Computed values

DFT-r2SCAN gives the lanthanum iridium boride LaIr2B2 (Fddd, no. 70) a mean phonon frequency ⟨ω⟩ for La atoms of 102 cm^-1, a mean phonon frequency ⟨ω⟩ for Ir atoms of 142 cm^-1 and a mean phonon frequency ⟨ω⟩ for B atoms of 510 cm^-1.
r2SCAN+rVV10 predicts that BiBrI2 (C2/m, no. 12) has a mean phonon frequency ⟨ω⟩ for Bi atoms of 76 cm^-1, a mean phonon frequency ⟨ω⟩ for I atoms of 73 cm^-1 and a mean phonon frequency ⟨ω⟩ for Br atoms of 89 cm^-1.
r2SCAN+U gives A-site-ordered perovskite Cr4LaMn3O12 a mean phonon frequency ⟨ω⟩ for La atoms of 143 cm^-1, a mean phonon frequency ⟨ω⟩ for Mn atoms of 258 cm^-1, a mean phonon frequency ⟨ω⟩ for Cr atoms of 325 cm^-1 and a mean phonon frequency ⟨ω⟩ for O atoms of 466 cm^-1.
DFT-r2SCAN predicts that chalcopyrite zinc germanium phosphide (I-42d, no. 122) has a mean phonon frequency ⟨ω⟩ for Zn atoms of 156 cm^-1, a mean phonon frequency ⟨ω⟩ for Ge atoms of 198 cm^-1 and a mean phonon frequency ⟨ω⟩ for P atoms of 314 cm^-1.
DFT-r2SCAN predicts that tetragonal ruthenium sesquisilicide has a mean phonon frequency ⟨ω⟩ for Ru atoms of 221 cm^-1 and a mean phonon frequency ⟨ω⟩ for Si atoms of 304 cm^-1.
DFT-r2SCAN gives hexagonal BaAl2O4 (P63) a mean phonon frequency ⟨ω⟩ for Ba atoms of 93 cm^-1, a mean phonon frequency ⟨ω⟩ for Al atoms of 493 cm^-1 and a mean phonon frequency ⟨ω⟩ for O atoms of 455 cm^-1.
DFT-r2SCAN predicts that the vanadium cobalt arsenide VCoAs (Pnma, no. 62) has a mean phonon frequency ⟨ω⟩ for V atoms of 217 cm^-1, a mean phonon frequency ⟨ω⟩ for Co atoms of 229 cm^-1 and a mean phonon frequency ⟨ω⟩ for As atoms of 225 cm^-1.
DFT-r2SCAN gives β-B2HfO5 a mean phonon frequency ⟨ω⟩ for Hf atoms of 163 cm^-1, a mean phonon frequency ⟨ω⟩ for B atoms of 860 cm^-1 and a mean phonon frequency ⟨ω⟩ for O atoms of 585 cm^-1.